Computed values

- hexagonal Ba3TiSnS7 [P6_3, hexagonal], (21-31) face: r2SCAN+rVV10 (remark: perhaps lowered by a distortion) surface energy per unit area 0.7 J/m^2
- orthorhombic Sc3RhS6 [F222, orthorhombic]: r2SCAN+rVV10 magnetic moment per atom 0.0 μ_B/atom
- rhombohedral LiAuF6 [R-3, rhombohedral]: HSE theoretical energy band gap 4.3 eV
- monoclinic Ir8Ge7B [Pm, monoclinic], (012) face: PET-MAD, on structures that it relaxed and DFT didn't (remark: on the Ge3B side of (012), O next to B, H to Ir) MLIP activation barrier Ea for dissociation of adsorbed H2O at MLIP-optimized geometries 0.11 eV, MLIP transition-state energy for H2O dissociation on MLIP-relaxed structures -0.34 eV, MLIP energy of adjacent coadsorbed H2O fragments (MLIP-relaxed structures) -1.63 eV
- K5Pd7Sc5Te19 [P3m1]: r2SCAN+rVV10 volume per atom 28 Å^3/atom
- IrOs2O6 [Pnnm]: r²SCAN enthalpy of formation -1.0 eV/atom
- orthorhombic BaSrCdTe3 [Pnma, orthorhombic]: r2SCAN+rVV10 shear modulus μ 17 GPa, Young's modulus E 43 GPa
- antifluorite K2O [Fm-3m, cubic], gap: G0W0: the Bethe-Salpeter equation (on r2SCAN's bands, from G0W0's gap) theoretical first bright exciton energy (based on the G0W0 gap) 3.47 eV
- monoclinic Pd2AlSi [P2_1, monoclinic]: r²SCAN enthalpy of formation -0.7 eV/atom
- rhombohedral MgZnAl4O8 [R3m, rhombohedral]: r²SCAN magnetic moment per atom 0.0 μ_B/atom
- monoclinic K2Ir2Pt2GaAs3 [C2, monoclinic]: r²SCAN magnetic moment per atom 0.0 μ_B/atom
- hexagonal TiBeGe [P6_3/mmc, hexagonal], (11-24) face: r²SCAN electron work function 4.4 eV
- monoclinic LiSr2Mg2ScN4 [P2_1/m, monoclinic]: an estimate of Ce³⁺'s light (r2SCAN+U ΔSCF and a learned potential's force constants) predicted Stokes shift ΔS of the Ce³⁺ activator 0.22 eV, estimated PL linewidth of each Ce(III) doublet component at T = 300 K 192 meV
- Ti7W6O30 [P3]: r²SCAN shear modulus μ 66 GPa, Young's modulus E 159 GPa
- tetragonal Li8MgNi [P4/nmm, tetragonal], (110) face: r²SCAN electron work function 3.2 eV
- WMo [Cmmm], (113) surface: r²SCAN surface energy per unit area 3.4 J/m^2